1. UCm2N4 in Pbam: r2SCAN meta-GGA electron mass (along a) 2.6 m_e, electron mass (along c) 2.8 m_e, electron mass (along b) 19 m_e